Simulation summary

face-centered cubic rhodium (P = 3 GPa) was studied in LDA, where its density of electronic states g(E) within roughly 0.2 eV on either side of the Fermi level equals 1.202 states/eV per atom and its avg. Fermi velocity vF equals 6.493 10⁵ m/s.
Within PBE, SnMgO2 (No. 129) is found to have a V/N of 15.7 Å3/atom.
Within PBEsol, one-dimensional long-period superstructure PdCu3 (P4/mmm) (at 4.5 GPa) is found to have a cell parameter a of 3.639 Å, a cell length c of 25.24 Å, a mass density of 10.33 g/cm3, a mean nearest-neighbour distance of 2.560 Å, a shortest Cu–X distance (X in the first shell) of 2.557 Å and a longest Cu bond length in the first coordination shell of 2.573 Å.
Within PBEsol, niobium phosphide (No. 225) is found to have a mass density of 6.505 g/cm3, a mean nearest-neighbour distance of 2.510 Å, a cell parameter a of 5.020 Å and a shortest interatomic distance involving Nb of 2.510 Å. Measurements on NbP (α) find a density of 6.4 g/cm³ (X-ray).
Al4Ga4P3As5 (No. 6) (under uniaxial strain of +0.8% in the [010] direction) was studied in PBEsol, where its electron effective mass m* equals 0.15 m0.
Within vdW-DF-cx, Sn8PdNi (No. 21) is found to have a formation energy per atom of -0.18 eV/atom.
Within HSE06, zinc-blende BeSe (F-43m) (-2.4% uniaxial strain along [111]) is found to have a theoretical minimum vertical band gap of 5.394 eV. In the lab, unstrained BeSe (zincblende, F-43m) shows a smallest direct gap of 5.5 eV (direct gap at zone centre).
Within PBEsol, Ga2YLuO6 (No. 44) is found to have a V/N of 10.9 Å3/atom.
sodium oxide (No. 224) was studied in GW (G₀W₀@PBE), where its theoretical minimum vertical band gap equals 1.332 eV.
RhHfGe (No. 189) (P = 4 GPa) was studied in PET-OMat-S (machine-learned potential), where its V/N equals 16.2 Å3/atom.
HfW2Mo3N6 (P-3m1) (+0.75% biaxial strain in the (11-20) plane) was studied in PBEsol, where its theoretical band-gap energy equals 0.00 eV.
Within LDA, MoMnS3 (No. 11) (remark: not the ground state) is found to have a density of electronic states g(E) within roughly 0.2 eV on either side of the Fermi level of 0.494 states/eV per atom, a spin polarization around the Fermi energy of -0.75 % and a largest local magnetic moment (spin contribution) of 1.588 μ_B.